(201)-oriented orthorhombic HoNi₄Al surface (Cmmm), spin polarisation off by DFT (r2SCAN) → work function 4.09 eV
Hf3P (I-4), (110) surface by DFT (r2SCAN) → work function 3.32 eV
(111)-oriented orthorhombic Zr₃P surface (Pnma) by DFT (PBEsol) → work function 3.34 eV
(113)-oriented tetragonal TiIr₅Si surface (P4/mmm) by DFT (r2SCAN) → work function 5.02 eV
(11-24)-oriented hexagonal ZrTaB₄ surface (P6/mmm) by DFT (r2SCAN) → work function 4.00 eV
(10-10)-oriented trigonal Zn₂Cr₇Se₃S₆ surface (P-31m) by DFT (r2SCAN) → work function 4.47 eV
(21-30)-oriented hexagonal Zr₃W₂GaC₄ surface (P6₃/mmc) by DFT (r2SCAN) → work function 3.62 eV
PdInSn (Fmmm), (110) surface by DFT (r2SCAN) → work function 4.18 eV
(110)-oriented cubic MgZr₃N surface (Pm-3m) by DFT (r2SCAN) → work function 3.40 eV
(111)-oriented cubic TlSe surface (Fm-3m) by r2SCAN+rVV10 → work function 4.09 eV
(113)-oriented monoclinic TaNb₆W₃ surface (P2₁/m) by DFT (r2SCAN) → work function 4.65 eV
Ti3P (Pnma), (111) surface by DFT (PBEsol) → work function 3.64 eV
(101)-oriented tetragonal Hf₂Ta₄N₃ surface (P4₂/mnm) by DFT (r2SCAN) → work function 3.45 eV
(100)-oriented orthorhombic TiRu₆Si₅ surface (Cmmm) by DFT (r2SCAN) → work function 4.82 eV
(121)-oriented orthorhombic Sc₃P surface (Pnma) by DFT (r2SCAN) → work function 2.88 eV
(10-10)-oriented rhombohedral NbW₉ surface (R-3m) by DFT (r2SCAN) → work function 4.23 eV
(10-10)-oriented hexagonal Y₃P surface (P6₃/mmc) by DFT (PBEsol) → work function 3.42 eV
(150)-oriented orthorhombic TmNi₂RuBe₂ surface (Cmmm), spin polarisation off by DFT-LDA → work function 4.16 eV
Ti6IrGa (Pm-3), (111) surface by DFT (PBEsol) → work function 3.53 eV
(110)-oriented orthorhombic Lu₂Hf₄Ga₃C₃ surface (Cmcm) by DFT (r2SCAN) → work function 2.93 eV
ThNi2RuBe2 (Cmmm), (041) surface, no spin by DFT (r2SCAN) → work function 3.86 eV